* lanthanum yttrium scandium oxide La$_2$YScO$_6$ [Cm]: HSE06 (remark: doubtful: it includes the strain energy of another functional's geometry) mixing energy relative to LaYO$_3$ and LaScO$_3$ in the C2/m structure 46.47 meV/atom